Calculated properties

* V<sub>4</sub>Co<sub>4</sub>SiGe<sub>3</sub> (#215): GGA-PBEsol enthalpy of formation -0.49 eV atom⁻¹
* monoclinic K2AsBr5 (C2), on the lattice of K2SbBr5: HSE06 calculated bandgap energy 3.02 eV
* indium titanate (In<sub>2</sub>TiO<sub>5</sub>) (#63): HSE06+BSE E<sub>b</sub> (lowest direct exciton) 0.614 eV, n(589 nm) with excitonic effects 2.251
* HgMg<sub>5</sub>S<sub>3</sub>Se<sub>3</sub> (#156): r²SCAN atomic volume 25.0 Å^3/atom
* YNi<sub>4</sub>Ga (#65): PET-OMat-S (machine-learned potential) enthalpy of formation -0.49 eV atom⁻¹
* Rb<sub>3</sub>CuI<sub>2</sub> (#71): PET-MAD-S 1.6 (machine-learned potential) atomic volume 48.3 Å^3/atom
* Cd<sub>7</sub>S<sub>3</sub>SeTe<sub>3</sub> (#160): PET-OMat-S (machine-learned potential) shear modulus (VRH average) 14.91 GPa, VRH-averaged elastic modulus E 39.98 GPa, elastic stiffness c11 65.33 GPa, elastic stiffness c12 30.34 GPa, elastic stiffness c13 28.24 GPa, elastic stiffness c33 72.10 GPa
* PtNi<sub>5</sub> (#187), +1.5% (0001) biaxial strain: GGA-PBEsol ε<sub>⊥</sub> (normal to the (0001) plane) -1.280 %
* Pb3SSe2 (C2/c): r2SCAN+rVV10 (remark: doubtful) hole conductivity effective mass (directional harmonic mean) 0.130 m_e
* Sc<sub>2</sub>Te (#139): BEEF-vdW bulk elastic modulus 68 GPa
* Au<sub>3</sub>SbSe<sub>4</sub> (#121): LAK electronic density of states near the Fermi level (within about 0.4 eV) 0.371 states/eV per atom
* KSrSb (P63/mmc): GGA-PBEsol enthalpy of formation -0.79 eV atom⁻¹
* SrV2O6 (C2/m), +1.6% biaxial strain in the (010) plane: WC calculated bandgap energy 2.67 eV
* Rh<sub>2</sub>CdIn (#123): AM05 enthalpy of formation -0.28 eV atom⁻¹
* AgCuHgGeS4 (I-4): rSCAN enthalpy of formation -0.36 eV atom⁻¹
* Hf2AlC (C2/m): PET-OMat-S (machine-learned potential) highest zone-center phonon frequency of the computed cell 625.8 cm^-1